Computed values

Task: estimate the r2SCAN+rVV10 result for the reaction Ge-H* + MoCl5 → Ge-Cl* + MoHCl4 on H-covered Si<sub>0.5</sub>Ge<sub>0.5</sub>(100)-(2×1) in which both atoms of every dimer carry one H each (1.22 nm² periodic slab model) (remark: one random arrangement of the alloy).
Answer: product-state length of the newly formed Ge–Cl bond 2.19 Å

Q: What does r2SCAN+rVV10 give for the reaction Ge-H* + SiCl4 → Ge-Cl* + SiHCl3 on Ge(100)-(2×1), with one H on each dimer atom (1.28 nm² cell)?
A: The product-state length of the newly formed Ge–Cl bond is 2.19 Å.